Compound & Symmetry & Method & Bandwidth of hyperbolic dispersion [eV] & Average imaginary part of the interband relative permittivity (800–2500 nm) \\
\hline
CaRhPtGa2 & P4/nmm & r2SCAN meta-GGA & 0.00 & 35 \\
Pd$_7$GeP$_2$ & I4/mmm & r2SCAN meta-GGA & 0.00 & 37 \\
Ba$_3$Au$_2$Al$_7$ & R$\bar{3}$m & r2SCAN meta-GGA & 0.00 & 40 \\
Y$_2$Pd$_3$CuGa$_4$ & P$\bar{4}$m2 & r2SCAN meta-GGA & 0.00 & 36 \\
In₂NiRh & P4/mmm, no. 123 & r2SCAN meta-GGA & 0.00 & 24 \\
LaPd2GeSi & I4mm & r2SCAN meta-GGA & 0.00 & 25 \\
Fe$_5$Co$_3$ & I4/mmm & r2SCAN meta-GGA & 0.00 & 30 \\
CsIn$_2$Bi$_2$ & I4/mmm & r²SCAN+rVV10 & 0.53 & 4.0 \\
SrZn$_2$In$_5$ & Immm & r2SCAN meta-GGA & 0.00 & 75 \\
FeCo4Ni4 & I4/mmm & r2SCAN meta-GGA & 0.00 & 36 \\
ordered YMg$_{0.75}$Cd$_{0.25}$ & P4/mmm & r2SCAN meta-GGA & 0.00 & 19 \\
Ba2Ir3PtSb4 & P-4m2 & r2SCAN meta-GGA & 0.00 & 31 \\